First-principles data

MgPb3S2Se2 (space group Cm)
functional: PBEsol
calculated smallest direct gap: 1.024 eV